When tetragonal YCoN (103) in P4₂/mmc is calculated with r²SCAN, the surface energy is 1.78 J/m². When rhombohedral Li₁₃Mg₃Pd₅Ge₅Te₃ in R3m (wavelength: 633, thickness: 10) is calculated with PBEsol, the contrast of the reflectance between polarisations at 633 nm is 11 points and the redness a* less yellowness b* is 24. We ran HSE06 on trigonal Sc₄In₂O₉ in P321 and found that its net moment is 0.00 μB per atom. When monoclinic Nd₇Ru₈O₂₄ in Pm (double counting: fixed, bands: r2scan, kelvin: 600) is calculated with r2SCAN+DMFT at 600 K with a fixed double counting, the resistivity's change with a tenth of the assumed scattering rate is 27 % and the paramagnet's electronic thermal conductivity at 600 K by DMFT is 3.4 W/(m K). We ran PBEsol on orthorhombic MgCoB₄ in Cmmm and found that its resistivity at 300 K is 18.8 μΩ cm. When trigonal Rb₂Mo₂O₇ in P3̄m1 is calculated with r²SCAN, the density is 3.00 g/cm³, the energy above competing phases is 69 meV/atom and the cohesive energy is 5.14 eV/atom. When monoclinic Ac₄SbS₃ in C2/m is calculated with r²SCAN, the density is 7.53 g/cm³, the cohesive energy is 5.26 eV/atom and the states at Fermi level is 0.439 per eV per atom. We ran r2SCAN+rVV10 on tetragonal ZrNi₂Al₄Si (112) in I4/mmm (no spin) and found that its work function is 4.30 eV. When trigonal Pt₂SnS₆ in P3̄m1 is calculated with TASK, the computed excess of the least direct gap over the band gap in TASK is 0.56 eV. We ran Boltzmann equation in PET-MAD, on a structure that the potential relaxed and DFT didn't on cubic ZnBe₃Te₄ in P4̄3m (temperature: 300) and found that its mean lattice thermal conductivity at 300 K by the Boltzmann equation in a learned potential is 26.85 W/(m K), its lattice thermal conductivity in its best direction at 300 K by the Boltzmann equation in a learned potential is 26.85 W/(m K), its lattice thermal conductivity in its worst direction at 300 K by the Boltzmann equation in a learned potential is 26.85 W/(m K), its ratio of the best direction's lattice thermal conductivity to the worst's at 300 K by the Boltzmann equation in a learned potential is 1.00, its mean lattice thermal conductivity with one isotope of each element at 300 K by the Boltzmann equation in a learned potential is 29.85 W/(m K) and its mean width of the phonons, as a share of their frequency, at 300 K by the Boltzmann equation in a learned potential is 0.51 %. We ran r²SCAN on orthorhombic Ta₂VIr₃Ge₃ in Imm2 and found that its volume is 17.3 Å³ per atom. When tetragonal ThSn₂N in P4/nmm is calculated with r2SCAN+rVV10, the spin polarisation of the current, negative for the minority spin is 0.00 %, the root-mean-square Fermi velocity is 12.23 10⁵ m/s, the lowest plasma frequency of any direction is 0.83 eV, the resistivity times mean free path is 17.2 10⁻¹⁶ Ω m², the resistivity times mean free path, along the best axis is 11.6 10⁻¹⁶ Ω m² and the resistivity times mean free path, along the worst axis is 697.7 10⁻¹⁶ Ω m².